1. Ti₆CoCu₅(001) surface (C2/m, no. 12), 6.3 Å film: r²SCAN (remark: doubtful) electron work function 4.06 eV
2. Ta₂NbWC₃(112̄0) surface (R3m, no. 160), 6.2 Å film: r²SCAN electron work function 3.93 eV
3. Bi₂SbTe(101̄0) surface (R3̄m, no. 166), 8.0 Å film: PBEsol electron work function 4.33 eV
4. Ru₂NiAl₂(110) surface (I4mm, no. 107), 8.3 Å film: r²SCAN electron work function 4.90 eV
5. CaPtAl₂, film, in (112̄0) orientation,, about 9 Å thick (on the ordered crystal's own axes), with In for the outermost Al: r²SCAN electron work function 3.81 eV
6. Pd4Ag5 (I4/mmm), (001) surface, 6.0 Å film: HSE12s (remark: doubtful: the k-mesh, or the interpolation on it, may be too coarse) electron work function 4.61 eV
7. HfTaGaC(112̄0) surface (P3̄m1, no. 164), 7.9 Å film: HSE06 electron work function 3.40 eV
8. Ru₂PtGa₃(010) surface (Cmmm, no. 65), 12.7 Å film: r²SCAN electron work function 4.74 eV
9. CoCu₂Al₄, film, in (100) orientation,, about 12 Å thick (on the ordered crystal's own axes): optB88-vdW electron work function 4.32 eV
10. CoPtSe₄ (P2/m, no. 10), 2D sheet, 1 layer: optPBE-vdW electron work function 5.69 eV
11. TaRh₂Zn(100) surface (I4/mmm, no. 139), 4.1 Å film: BLYP electron work function 4.35 eV
12. In₃Se₄ (R3̄m, no. 166), 2D sheet, 1 layer: r2SCAN-L (remark: doubtful) electron work function 4.99 eV
13. CaIr₂B₂(010) surface (Fddd, no. 70), 9.2 Å film: r²SCAN electron work function 4.46 eV
14. Ti3Al (I4/mmm), (100) surface, 3.9 Å film: HSE06 electron work function 3.50 eV
15. SrHfPd₂(110) surface (P4/mmm, no. 123), 9.6 Å film: PBEsol electron work function 2.98 eV
16. HfTiN₂(100) surface (C2/m, no. 12), 13.9 Å film: PBEsol electron work function 3.50 eV
17. LaCoBN(100) surface (P4/nmm, no. 129), 5.5 Å film: HSE06 electron work function 3.00 eV
18. Ti2In2N (R-3m), (11-20) surface, 7.8 Å film: r²SCAN electron work function 3.67 eV
19. BiSb₃Te₆(100) surface (Imm2, no. 44), 6.5 Å film: PBEsol electron work function 4.47 eV
20. ZrSnTe₂S₂, 2D sheet: LDA electron work function 5.75 eV
21. TaAlB(001) surface (Cmcm, no. 63), 6.2 Å film: HISS (remark: doubtful) electron work function 4.22 eV
22. GaAl₂PAs₂(001) surface (Immm, no. 71), 11.3 Å film: HSE06 (remark: doubtful) electron work function 4.64 eV
23. LaAu2, (110) film, about 8 Å thick, with Cu for the outermost Au: PBEsol electron work function 3.33 eV
24. BaAgGaGe₂(100) surface (I4̄m2, no. 119), 9.2 Å film: HSE06 electron work function 3.35 eV